Calculated properties

[rev-vdW-DF2] CH3O on the Sc/Si-terminated ScSi(010) surface (c < a < b setting): nearest-neighbour O_ads–Sc_surf distance = 2.17 angstrom, longest C–H bond in the adsorbed species = 1.11 angstrom, C-O bond length of the adsorbed species = 1.42 angstrom